{"formula": "SrInGaSnO6", "sg": "R3", "xc": "DD-PBE0", "calculated smallest direct gap [eV]": 4.149}
{"formula": "Mg₂InAl₃O₈", "sg": "R3̄m", "xc": "B3PW91", "calculated smallest direct gap [eV]": 5.724}